Relaxed structures from a DFT study of Al(N(CH3)2)Cl adsorbed on Al-terminated Ni2Al3(10-11)

They can include metastable forms and reference structures, such as a clean host or a free molecule. Learned potentials proposed many of the starting structures, and made any amorphous part.

A slab (Al61C2ClH6NNi30), relaxed in rev-vdW-DF2 with the first 50 atoms held:
101
Lattice="11.7163 0 0 -5.5533 10.3166 0 0 0 25" pbc="T T F"
Al 5.361 1.13 6
Al 1.908 3.193 6
Al -1.546 5.256 6
Al 6.716 7.32 6
Al 3.262 9.383 6
Al 2.685 0.572 6.107
Al 8.154 1.882 6.054
Al -0.769 2.635 6.107
Al 4.7 3.946 6.054
Al 7.493 4.698 6.107
Al 1.246 6.009 6.054
Al 4.039 6.762 6.107
Al -2.208 8.072 6.054
Al 0.585 8.825 6.107
Al 6.055 10.136 6.054
Ni 9.837 0.777 7.418
Ni 6.383 2.841 7.418
Ni 2.929 4.904 7.418
Ni -0.524 6.967 7.418
Ni -3.978 9.031 7.418
Ni 7.162 0.221 7.528
Ni 3.708 2.284 7.528
Ni 0.254 4.348 7.528
Ni -3.2 6.411 7.528
Ni 5.063 8.474 7.528
Al 2.598 0.427 8.839
Al -0.856 2.49 8.839
Al 7.407 4.553 8.839
Al 3.953 6.617 8.839
Al 0.499 8.68 8.839
Al 5.391 1.179 8.892
Al 8.184 1.932 8.946
Al 1.937 3.243 8.892
Al 4.73 3.995 8.946
Al -1.517 5.306 8.892
Al 1.276 6.059 8.946
Al 6.746 7.369 8.892
Al -2.178 8.122 8.946
Al 3.292 9.433 8.892
Al 6.085 10.185 8.946
Ni 7.074 0.074 10.257
Ni 3.62 2.138 10.257
Ni 0.166 4.201 10.257
Ni -3.287 6.264 10.257
Ni 4.975 8.328 10.257
Ni 0.945 1.582 10.366
Ni 9.207 3.645 10.366
Ni 5.753 5.708 10.366
Ni 2.299 7.771 10.366
Ni -1.155 9.835 10.366
Al 8.118 1.79 11.637
Al 4.644 3.859 11.636
Al 1.196 5.918 11.636
Al -2.272 7.997 11.638
Al 2.604 0.434 11.701
Al -0.853 2.499 11.701
Al 7.416 4.568 11.697
Al 3.977 6.657 11.729
Al 0.507 8.695 11.697
Al 5.993 10.032 11.692
Al 5.42 1.219 11.766
Al 1.955 3.273 11.772
Al -1.495 5.35 11.766
Al 6.77 7.402 11.802
Al 3.309 9.47 11.801
Ni 0.847 1.419 13.186
Ni 9.084 3.484 13.183
Ni 5.635 5.522 13.157
Ni 2.191 7.578 13.157
Ni -1.238 9.651 13.183
Ni 9.923 0.85 13.281
Ni 6.446 2.917 13.261
Ni 2.965 4.964 13.256
Ni -0.488 7.059 13.261
Ni -3.957 9.142 13.283
Al 2.759 0.649 14.434
Al 8.017 1.591 14.392
Al -0.737 2.738 14.434
Al 4.55 3.666 14.412
Al 7.51 4.792 14.447
Al 1.071 5.745 14.412
Al -2.399 7.814 14.393
Al 0.66 8.883 14.447
Al 5.381 1.1 14.465
Al 1.896 3.175 14.485
Al -1.582 5.26 14.465
Al 4.009 6.712 14.515
Al 6.646 7.321 14.535
Al 3.296 9.32 14.533
Al 6.029 10.099 14.677
Al 4.939 8.258 16.452
N 5.936 9.959 16.662
H 9.734 0.826 16.883
H -3.884 9.018 16.886
H 1.624 0.425 17.386
C 10.708 0.681 17.373
H -0.461 1.641 17.378
C -4.494 9.791 17.378
H 10.529 0.374 18.418
H -4.674 9.481 18.421
Cl 4.537 7.579 18.456

A slab (Al61C2ClH6NNi30), relaxed in rev-vdW-DF2 with the first 50 atoms held:
101
Lattice="11.7163 0 0 -5.5533 10.3166 0 0 0 25" pbc="T T F"
Al 5.361 1.13 6
Al 1.908 3.193 6
Al -1.546 5.256 6
Al 6.716 7.32 6
Al 3.262 9.383 6
Al 2.685 0.572 6.107
Al 8.154 1.882 6.054
Al -0.769 2.635 6.107
Al 4.7 3.946 6.054
Al 7.493 4.698 6.107
Al 1.246 6.009 6.054
Al 4.039 6.762 6.107
Al -2.208 8.072 6.054
Al 0.585 8.825 6.107
Al 6.055 10.136 6.054
Ni 9.837 0.777 7.418
Ni 6.383 2.841 7.418
Ni 2.929 4.904 7.418
Ni -0.524 6.967 7.418
Ni -3.978 9.031 7.418
Ni 7.162 0.221 7.528
Ni 3.708 2.284 7.528
Ni 0.254 4.348 7.528
Ni -3.2 6.411 7.528
Ni 5.063 8.474 7.528
Al 2.598 0.427 8.839
Al -0.856 2.49 8.839
Al 7.407 4.553 8.839
Al 3.953 6.617 8.839
Al 0.499 8.68 8.839
Al 5.391 1.179 8.892
Al 8.184 1.932 8.946
Al 1.937 3.243 8.892
Al 4.73 3.995 8.946
Al -1.517 5.306 8.892
Al 1.276 6.059 8.946
Al 6.746 7.369 8.892
Al -2.178 8.122 8.946
Al 3.292 9.433 8.892
Al 6.085 10.185 8.946
Ni 7.074 0.074 10.257
Ni 3.62 2.138 10.257
Ni 0.166 4.201 10.257
Ni -3.287 6.264 10.257
Ni 4.975 8.328 10.257
Ni 0.945 1.582 10.366
Ni 9.207 3.645 10.366
Ni 5.753 5.708 10.366
Ni 2.299 7.771 10.366
Ni -1.155 9.835 10.366
Al 8.102 1.79 11.636
Al 4.651 3.873 11.643
Al 1.198 5.917 11.629
Al -2.269 7.992 11.639
Al 2.599 0.429 11.708
Al -0.84 2.507 11.695
Al 7.41 4.566 11.697
Al 0.514 8.707 11.703
Al 3.32 9.48 11.749
Al 6.004 10.026 11.694
Al 5.41 1.225 11.759
Al 1.962 3.275 11.765
Al -1.494 5.348 11.76
Al 3.989 6.67 11.763
Al 6.769 7.398 11.826
Ni 2.187 7.583 13.147
Ni 9.895 0.865 13.214
Ni 0.837 1.409 13.195
Ni 9.108 3.463 13.154
Ni 5.645 5.543 13.247
Ni -0.474 7.046 13.236
Ni -1.244 9.66 13.173
Ni 6.438 2.904 13.252
Ni 2.965 4.969 13.251
Ni -3.95 9.107 13.301
Al 8.043 1.633 14.425
Al 4.535 3.647 14.406
Al 7.538 4.716 14.425
Al 1.079 5.753 14.415
Al -2.333 7.842 14.401
Al 3.246 9.372 14.441
Al 2.743 0.638 14.45
Al 5.401 1.079 14.458
Al -0.753 2.697 14.463
Al 1.879 3.178 14.466
Al -1.58 5.254 14.463
Al 0.629 8.843 14.471
Al 3.956 6.715 14.591
Al 5.941 10.017 14.584
Al 6.777 7.27 14.671
Al 4.903 8.373 16.434
N 6.564 7.375 16.692
H 5.599 5.49 16.89
H -3.933 9.104 16.91
H 7.314 5.513 17.421
C 6.371 6.089 17.398
H -3.153 7.567 17.414
C -4.102 8.134 17.404
H 6.043 6.266 18.436
H -4.405 8.324 18.447
Cl 4.121 8.912 18.366

A slab (Al61C2ClH6NNi30), relaxed in rev-vdW-DF2 with the first 50 atoms held:
101
Lattice="11.7163 0 0 -5.5533 10.3166 0 0 0 25" pbc="T T F"
Al 5.361 1.13 6
Al 1.908 3.193 6
Al -1.546 5.256 6
Al 6.716 7.32 6
Al 3.262 9.383 6
Al 2.685 0.572 6.107
Al 8.154 1.882 6.054
Al -0.769 2.635 6.107
Al 4.7 3.946 6.054
Al 7.493 4.698 6.107
Al 1.246 6.009 6.054
Al 4.039 6.762 6.107
Al -2.208 8.072 6.054
Al 0.585 8.825 6.107
Al 6.055 10.136 6.054
Ni 9.837 0.777 7.418
Ni 6.383 2.841 7.418
Ni 2.929 4.904 7.418
Ni -0.524 6.967 7.418
Ni -3.978 9.031 7.418
Ni 7.162 0.221 7.528
Ni 3.708 2.284 7.528
Ni 0.254 4.348 7.528
Ni -3.2 6.411 7.528
Ni 5.063 8.474 7.528
Al 2.598 0.427 8.839
Al -0.856 2.49 8.839
Al 7.407 4.553 8.839
Al 3.953 6.617 8.839
Al 0.499 8.68 8.839
Al 5.391 1.179 8.892
Al 8.184 1.932 8.946
Al 1.937 3.243 8.892
Al 4.73 3.995 8.946
Al -1.517 5.306 8.892
Al 1.276 6.059 8.946
Al 6.746 7.369 8.892
Al -2.178 8.122 8.946
Al 3.292 9.433 8.892
Al 6.085 10.185 8.946
Ni 7.074 0.074 10.257
Ni 3.62 2.138 10.257
Ni 0.166 4.201 10.257
Ni -3.287 6.264 10.257
Ni 4.975 8.328 10.257
Ni 0.945 1.582 10.366
Ni 9.207 3.645 10.366
Ni 5.753 5.708 10.366
Ni 2.299 7.771 10.366
Ni -1.155 9.835 10.366
Al 4.679 3.864 11.639
Al 1.197 5.925 11.644
Al -2.258 7.989 11.644
Al 5.994 10.078 11.639
Al 2.605 0.455 11.706
Al 8.089 1.773 11.678
Al 3.974 6.636 11.706
Al 0.522 8.718 11.73
Al 5.407 1.229 11.753
Al -0.823 2.533 11.757
Al 1.986 3.284 11.761
Al 7.429 4.603 11.757
Al -1.497 5.339 11.768
Al 6.759 7.432 11.76
Al 3.328 9.47 11.753
Ni 9.089 3.448 13.095
Ni 0.829 1.407 13.229
Ni 3.013 4.998 13.246
Ni 5.655 5.523 13.229
Ni 2.189 7.581 13.191
Ni -3.934 9.148 13.245
Ni -1.27 9.648 13.19
Ni 9.844 0.875 13.282
Ni 6.467 2.893 13.283
Ni -0.477 7.047 13.273
Al 2.758 0.683 14.447
Al 5.433 1.061 14.421
Al 4.532 3.619 14.387
Al 1.099 5.731 14.415
Al 4.103 6.879 14.447
Al -2.382 7.812 14.416
Al 3.168 9.413 14.42
Al 5.847 9.832 14.387
Al 1.866 3.212 14.452
Al -1.57 5.219 14.46
Al 6.754 7.291 14.452
Al 0.589 8.831 14.512
Al -0.78 2.67 14.583
Al 7.527 4.703 14.585
Al 8.08 1.756 14.703
Al 9.291 3.793 16.526
N 8.284 2.094 16.669
H 10.032 0.895 16.913
H 6.396 3.054 16.919
H 8.508 0.111 17.434
C 9.064 1.065 17.405
H 6.438 1.339 17.436
C 7.009 2.284 17.409
H 9.25 1.399 18.439
H 7.216 2.605 18.443
Cl -2.055 4.411 18.559

A slab (Al61C2ClH6NNi30), relaxed in rev-vdW-DF2 with the first 50 atoms held:
101
Lattice="11.7163 0 0 -5.5533 10.3166 0 0 0 25" pbc="T T F"
Al 5.361 1.13 6
Al 1.908 3.193 6
Al -1.546 5.256 6
Al 6.716 7.32 6
Al 3.262 9.383 6
Al 2.685 0.572 6.107
Al 8.154 1.882 6.054
Al -0.769 2.635 6.107
Al 4.7 3.946 6.054
Al 7.493 4.698 6.107
Al 1.246 6.009 6.054
Al 4.039 6.762 6.107
Al -2.208 8.072 6.054
Al 0.585 8.825 6.107
Al 6.055 10.136 6.054
Ni 9.837 0.777 7.418
Ni 6.383 2.841 7.418
Ni 2.929 4.904 7.418
Ni -0.524 6.967 7.418
Ni -3.978 9.031 7.418
Ni 7.162 0.221 7.528
Ni 3.708 2.284 7.528
Ni 0.254 4.348 7.528
Ni -3.2 6.411 7.528
Ni 5.063 8.474 7.528
Al 2.598 0.427 8.839
Al -0.856 2.49 8.839
Al 7.407 4.553 8.839
Al 3.953 6.617 8.839
Al 0.499 8.68 8.839
Al 5.391 1.179 8.892
Al 8.184 1.932 8.946
Al 1.937 3.243 8.892
Al 4.73 3.995 8.946
Al -1.517 5.306 8.892
Al 1.276 6.059 8.946
Al 6.746 7.369 8.892
Al -2.178 8.122 8.946
Al 3.292 9.433 8.892
Al 6.085 10.185 8.946
Ni 7.074 0.074 10.257
Ni 3.62 2.138 10.257
Ni 0.166 4.201 10.257
Ni -3.287 6.264 10.257
Ni 4.975 8.328 10.257
Ni 0.945 1.582 10.366
Ni 9.207 3.645 10.366
Ni 5.753 5.708 10.366
Ni 2.299 7.771 10.366
Ni -1.155 9.835 10.366
Al 8.109 1.787 11.65
Al 4.653 3.869 11.625
Al 1.185 5.925 11.644
Al -0.83 2.505 11.713
Al 7.413 4.579 11.701
Al 3.968 6.633 11.696
Al -2.267 8 11.67
Al 0.515 8.726 11.728
Al 6.017 10.035 11.711
Al 2.604 0.444 11.771
Al 5.421 1.226 11.754
Al 1.959 3.29 11.754
Al -1.492 5.348 11.751
Al 6.782 7.422 11.753
Al 3.321 9.476 11.754
Ni 9.107 3.483 13.132
Ni 2.189 7.604 13.139
Ni 0.821 1.397 13.227
Ni 5.617 5.489 13.21
Ni -0.488 7.036 13.245
Ni -1.249 9.647 13.199
Ni 9.89 0.836 13.273
Ni 6.461 2.938 13.26
Ni 2.979 5.017 13.259
Ni -3.927 9.148 13.463
Al 4.447 3.51 14.336
Al 5.543 1.03 14.435
Al 1.763 3.294 14.43
Al 7.579 4.803 14.445
Al -1.496 5.189 14.443
Al 1.127 5.847 14.448
Al 4.082 6.902 14.425
Al 6.687 7.279 14.392
Al 3.139 9.407 14.439
Al 2.915 0.935 14.48
Al 8.082 1.726 14.454
Al -0.788 2.657 14.461
Al -2.334 7.718 14.502
Al 0.574 8.783 14.518
Al 5.779 9.874 14.659
Al -3.614 9.698 16.094
N 6.265 9.912 16.672
H 0.354 1.703 16.847
H 5.883 7.844 17.027
Cl -2.455 8.046 17.086
C -0.164 0.879 17.36
H 10.467 1.091 17.372
C 5.687 8.821 17.491
H 4.593 8.941 17.581
H 0.193 0.846 18.404
H 6.132 8.826 18.5
